{"compound": "Co₄PtNi₂(112̄0) surface", "space_group": "No. 160", "system": "3.8 Å slab", "method": "DFT-r2SCAN", "magnetic moment [μB/atom]": 1.44}
{"compound": "SrLaAg2Ge2", "space_group": "P-3m1", "system": "neutral Sr vacancy, 24-atom cell", "method": "DFT-PBEsol", "density of electronic states g(E) within roughly 0.4 eV on either side of the Fermi level [states/eV per atom]": 0.706}
{"compound": "Ti6RuCu5", "space_group": "Cm", "system": "neutral Ti vacancy (site 3 of 4), 36-atom cell", "method": "DFT-r2SCAN", "density of electronic states g(E) within roughly 0.4 eV on either side of the Fermi level [states/eV per atom]": 0.802}
{"compound": "RbTlCdSe₂", "space_group": "No. 12", "method": "DFT-HSE06", "computed band-gap energy [eV]": 1.97}